Computed values

Calculations on monoclinic C<sub>4</sub>O<sub>2</sub>Se<sub>4</sub> in P2<sub>1</sub>/c with r2SCAN+D3(BJ) yield a mean atomic volume of 19.0 A^3/atom.

Calculations on monoclinic HfMoZr<sub>4</sub>N<sub>6</sub> in Pm (+1.2% strain applied along the [001] axis) with DFT (r2SCAN) yield a mean atomic volume of 11.7 A^3/atom.

Calculations on trigonal LiAcFeH<sub>6</sub> in P3m1 (-0.5% strain applied along the [0001] axis) with hybrid DFT (HSE06) yield a mean atomic volume of 9.8 A^3/atom.

Calculations on Pd2AuIn in P4/mmm with r2SCAN+rVV10 yield a mean atomic volume of 16.4 A^3/atom.